Calculated properties

- V₂In (I4/mmm, #139): hybrid DFT (HSE06) density of states within about 0.2 eV of the Fermi level 0.445 states/eV per atom, mean Fermi velocity 5.468 10⁵ m/s, shear modulus (Hill average) 96.15 GPa, Young's modulus (Hill average) 237.4 GPa, elastic constant C11 265.6 GPa, elastic constant C12 121.2 GPa
- Fe₂Ni₂Al (R3̄m, #166): DFT (r2SCAN) density of states within about 0.2 eV of the Fermi level 0.798 states/eV per atom, spin polarisation near the Fermi level -61.92 %, largest spin moment on one atom 2.851 μB
- AuAg₄In (P3m1, #156): DFT (r2SCAN) (remark: doubtful) density of states within about 0.2 eV of the Fermi level 0.253 states/eV per atom
- TiTaV₂Ge₂ (P4mm, #99): WC density of states within about 0.2 eV of the Fermi level 0.453 states/eV per atom
- Nb₃TiC₄ (Cmmm, #65): hybrid DFT (HSE06) density of states within about 0.2 eV of the Fermi level 0.293 states/eV per atom
- Pt₂Cu₃Al₃ (P6̄2m, #189), using the Ni₂Cu₃Al₃ cell parameters: DFT-LDA density of states within about 0.2 eV of the Fermi level 0.247 states/eV per atom
- fluorite-type AuIn₂, -0.8% uniaxial deformation along [111]: DFT (PBEsol) density of states within about 0.2 eV of the Fermi level 0.343 states/eV per atom, mean Fermi velocity 11.58 10⁵ m/s, energy relative to the unstrained cell 0.165 meV/atom, uniaxial stress, positive in tension -0.411 GPa
- beta-W-type Nb₃In, ε_biax = +1% in the (110) plane: DFT (r2SCAN) density of states within about 0.2 eV of the Fermi level 1.394 states/eV per atom, energy relative to the unstrained cell -0.220 meV/atom, mean in-plane stress, positive in tension 0.281 GPa
- Y3ZrSn2 (P-4m2): DFT (PBEsol) density of states within about 0.2 eV of the Fermi level 0.822 states/eV per atom
- YTiNbIr₂ (I4̄m2, #119): HSE12 density of states within about 0.2 eV of the Fermi level 0.462 states/eV per atom
- RhPt₅ (Cmmm, #65), ε_biax = +1.5% in the (010) plane: DFT (PBEsol) density of states within about 0.2 eV of the Fermi level 1.852 states/eV per atom, energy relative to the unstrained cell 6.246 meV/atom, mean in-plane stress, positive in tension 4.253 GPa
- WMo₂VC₄ (Pmm2, #25): DFT (PBEsol) density of states within about 0.2 eV of the Fermi level 0.445 states/eV per atom, shear modulus (Hill average) 224.8 GPa, Young's modulus (Hill average) 558.4 GPa, Poisson's ratio (Hill average) 0.242, longitudinal speed of sound in a polycrystal 8.155 km/s, transverse speed of sound in a polycrystal 4.758 km/s